Formula, Symmetry, Theory, Result
Pb2NiUS5, No. 36, r2SCAN meta-GGA, states at Fermi level with spin-orbit coupling 0.41 per eV per atom
Cr5Ta3N4, No. 99, r2SCAN meta-GGA, states at Fermi level with spin-orbit coupling 0.27 per eV per atom; cohesive energy with spin-orbit coupling 5.68 eV/atom
Ta5GaAlSn, Fmmm, r2SCAN meta-GGA, states at Fermi level with spin-orbit coupling 0.60 per eV per atom
Mg3Au2Bi, No. 123, r2SCAN meta-GGA, states at Fermi level with spin-orbit coupling 0.31 per eV per atom